GeSi2N4 (No. 11), biaxially strained by +1% in the (001) plane; PBE; calculated smallest direct gap: 3.546 eV
ordered ZnSe0.25Te0.75 (No. 160), -1.5% axial strain in the [0001] direction; PBE; volume: 28 Å³ per atom
W2SeTe3 (P3m1), +2.4% biaxial strain in the (0001) plane; LDA; energy relative to the unstrained cell: 14.38 meV/atom; mean in-plane stress, positive in tension: 4.144 GPa
TaTiS4 (No. 65); MACE-MPA-0 (machine-learned potential) (remark: doubtful: the cell is unstable against strain in DFT); bulk modulus: 77 GPa